Within DD-r²SCAN, N on O's site in α-quartz GeO2 (P3121) (net spin 1 μB at charge 0 and 0 μB at charge -1) is found to have a (0/−1) charge transition level above the VBM of 4.94 eV and a (0/−1) charge transition level below the CBM of 2.88 eV.
An Au_Ga center in GaSb (gallium antimonide) was studied in HSE06 (remark: an unsure finite-size correction; spin-orbit coupling matters here, and is left out; may be too deep; less sure for a partly filled d or f shell), where its (0/−1) charge transition level above the VBM equals 0.25 eV, its (0/−1) charge transition level below the CBM equals 0.63 eV, its (−1/−2) charge transition level above the VBM equals 0.51 eV and its (−1/−2) charge transition level below the CBM equals 0.37 eV.
Within HSE06, a Fe_Sc center in cubic scandia (Ia-3, No. 206) (on the 8a site with 6 O neighbours at a mean 2.12 Å) (remark: less sure for a partly filled d or f shell; the host's gap may be too narrow; this method missed its lab check) is found to have a (0/−1) charge transition level above the VBM of 3.44 eV and a (0/−1) charge transition level below the CBM of 2.27 eV.
Cu on Ti's site in tetragonal SrTiO3 (I4/mcm) (net spin 0 μB at charge +1 and 1 μB at charge 0) was studied in r2SCAN (remark: depends on the cell's size; the host itself traps this carrier about as well; may include a distortion of the host itself; this method missed its lab check), where its (+1/0) charge transition level above the VBM equals 0.55 eV and its (+1/0) charge transition level below the CBM equals 1.75 eV.
Within HSE06, a C_i center in tetragonal HfO2 (hafnia) (P4_2/nmc, No. 137) (remark: a lower state may be missing; the host's gap may be too narrow; this method missed its lab check) is found to have a (+2/−2) charge transition level above the VBM of 3.78 eV and a (+2/−2) charge transition level below the CBM of 2.55 eV.
A nearest-neighbor Sn_Zn–Vac_Zn pair in ZnO (zinc(II) oxide) (in its lowest form at each charge) was studied in HSE06 (remark: not checked against measurements), where its (+2/+1) charge transition level above the VBM equals 0.11 eV, its shift per unit pressure of the (+2/+1) defect level measured from the valence band edge, ET − EV equals -14 meV/GPa and its pressure coefficient of the depth of the (+2/+1) charge transition level below the conduction band edge equals 30 meV/GPa.
A nearest-neighbor As_C–H_i pair in cubic C (carbon) (Fd-3m, No. 227) (net spin 1 μB at charge +1 and 0 μB at charge 0, in a metastable form at charge +1) was studied in DD-r²SCAN (remark: the pair isn't bound at some charges), where its (+1/0) charge transition level above the VBM equals 2.16 eV and its (+1/0) charge transition level below the CBM equals 3.43 eV.
A F_i center in Aurivillius-phase SBT (Cmc2_1, No. 36) was studied in G0W0 from r²SCAN + r²SCAN relaxation energies (remark: a lower state may be missing; the host's gap is unsure; the carriers probably lie mostly on the host's atoms; the guest may have taken a host atom's site; not converged with the cell's size; not checked against measurements), where its (+4/+3) charge transition level above the VBM equals 0.80 eV.
Within r2SCAN, a nearest-neighbor Hf_La–Vac_O pair in A-lanthana (in its lowest form at each charge) (remark: its two charges lie on unlike sites or axes; not checked against measurements) is found to have a (+2/+1) charge transition level above the VBM of 3.61 eV, a shift per unit pressure of the (+2/+1) defect level measured from the valence band edge, ET − EV of 28 meV/GPa and a pressure coefficient of the depth of the (+2/+1) charge transition level below the conduction band edge of -26 meV/GPa.
Within HSE06, a nearest-neighbor F_O–Hf_Si pair in alpha-quartz silicon dioxide (P3_221, No. 154) (net spin 1 μB at charge 0 and 0 μB at charge -1, in a metastable form at charge -1) (remark: it has rearranged away from the named sites; one charge is never the lowest (negative U)) is found to have a (0/−1) charge transition level above the VBM of 4.63 eV and a (0/−1) charge transition level below the CBM of 3.20 eV.
Interstitial Co in Dy2O3 (Ia-3) was studied in r²SCAN with HSE06 band edges (remark: a lower state may be missing; less sure for a partly filled d or f shell; the host's gap may be too narrow), where its (+3/+2) charge transition level above the VBM equals 1.22 eV, its (+3/+2) charge transition level below the CBM equals 4.23 eV, its (+2/+1) charge transition level above the VBM equals 2.53 eV, its (+2/+1) charge transition level below the CBM equals 2.92 eV, its (+1/−1) charge transition level above the VBM equals 4.64 eV and its (+1/−1) charge transition level below the CBM equals 0.81 eV.
Bi on B's site in cubic BAs (F-43m) (in its lowest form at each charge) was studied in HSE06 (remark: not checked against measurements), where its (+1/0) charge transition level above the VBM equals 1.05 eV, its shift per unit pressure of the (+1/0) defect level measured from the valence band edge, ET − EV equals -4 meV/GPa and its pressure coefficient of the depth of the (+1/0) charge transition level below the conduction band edge equals -3 meV/GPa.
An Au_Al center in α-aluminum oxide (net spin 1 μB at charge +1 and 2 μB at charge 0) was studied in HISS (remark: this method missed its lab check), where its (+1/0) charge transition level above the VBM equals 2.94 eV and its (+1/0) charge transition level below the CBM equals 6.51 eV.
Within HSE06, a nearest-neighbor Al_Zr–Al_Zr pair in baddeleyite (zirconium dioxide) (in its lowest form at each charge) (remark: its two charges lie on unlike sites or axes; not checked against measurements) is found to have a (0/−2) charge transition level above the VBM of 1.85 eV, a shift per unit pressure of the (0/-2) defect level measured from the valence band edge, ET − EV of 6 meV/GPa and a pressure coefficient of the depth of the (0/-2) charge transition level below the conduction band edge of -9 meV/GPa.
A Pd_Bi center in paraguanajuatite (bismuth(III) selenide) was studied in G0W0 from r²SCAN + r²SCAN+rVV10 relaxation energies (remark: spin-orbit coupling matters here, and is left out; less sure for a partly filled d or f shell; a charge may not be stable; not converged with the cell's size; not checked against measurements), where its (+1/0) charge transition level above the VBM equals 0.32 eV and its (0/−1) charge transition level above the VBM equals 0.43 eV.
Vanadium at the aluminum position in cubic InAl3P4 (P-43m, No. 215) (an ordered alloy) was studied in HSE06 (remark: less sure for a partly filled d or f shell; the host's gap may be too narrow; this method missed its lab check), where its (+1/0) charge transition level above the VBM equals 0.12 eV, its (+1/0) charge transition level below the CBM equals 2.28 eV, its (0/−1) charge transition level above the VBM equals 1.81 eV and its (0/−1) charge transition level below the CBM equals 0.59 eV.
Within DD-RSH-CAM, a Ta_i center in rhombohedral BTO (R3m, No. 160) (remark: a lower state may be missing; spin-orbit coupling matters here, and is left out; less sure for a partly filled d or f shell; the guest may have taken a host atom's site; this method missed its lab check) is found to have a (+4/+3) charge transition level above the VBM of 3.60 eV and a (+4/+3) charge transition level below the CBM of 1.59 eV.
Within DD-RSH-CAM, Fe on Mg's site in MgZnSe2 (P-4m2) (an ordered alloy) (remark: less sure for a partly filled d or f shell; this method missed its lab check) is found to have a (+1/0) charge transition level above the VBM of 0.95 eV and a (+1/0) charge transition level below the CBM of 2.80 eV.
Within DD-RSH-CAM, a Cr_Al center in tetragonal GaAlSb2 (P-4m2, No. 115) (an ordered alloy) (remark: spin-orbit coupling matters here, and is left out; may be too deep; less sure for a partly filled d or f shell; this method missed its lab check) is found to have a (0/−1) charge transition level above the VBM of 0.29 eV and a (0/−1) charge transition level below the CBM of 0.87 eV.
A Sb_Ga center in GaP (gallium(III) phosphide) (net spin 1 μB at charge +1 and 0 μB at charge 0) was studied in DD-r²SCAN, where its (+1/0) charge transition level above the VBM equals 1.43 eV and its (+1/0) charge transition level below the CBM equals 0.92 eV.
Within HSE06, Ni on Ta's site in ferroelectric LiTaO3 (R3c) (remark: less sure for a partly filled d or f shell; a charge may not be stable; the carriers may be the host's own; the host's gap is unsure; this method missed its lab check) is found to have a (+3/+2) charge transition level above the VBM of 1.02 eV and a (+3/+2) charge transition level below the CBM of 4.41 eV.
Within HSE06, a Ga_C center in orthorhombic Si2CN4 (silicon carbodiimide nitride) (Aea2, No. 41) (remark: the carriers may be the host's own; a charge may not be stable; the host's gap may be too narrow; not checked against measurements) is found to have a (−1/−3) charge transition level above the VBM of 4.68 eV and a (−1/−3) charge transition level below the CBM of 1.10 eV.
Ca adatom on free-standing monolayer 2H-WSe2 was studied in r²SCAN+rVV10 (remark: depends on the cell's size; such values missed their lab check), where its (0/−1) charge transition level above the VBM equals 2.01 eV, its (0/−1) charge transition level below the CBM equals -0.31 eV and its absolute (0/-1) transition level (vacuum level = 0) equals -3.33 eV.
Cr_Mo–H_ad complex in free-standing monolayer 2H-MoTe2 was studied in r²SCAN+rVV10 + spin-orbit coupling (remark: the same atoms are lower as another defect; such values missed their lab check), where its (−1/−2) charge transition level above the VBM equals 1.39 eV, its (−1/−2) charge transition level below the CBM equals -0.35 eV and its absolute (-1/-2) transition level (vacuum level = 0) equals -3.56 eV.